Compound  Symmetry  Theory  Remark  Hole mass (harmonic mean over directions) [m_e]
Al4AsSb3  Pmm2  DFT-PBEsol  doubtful  0.188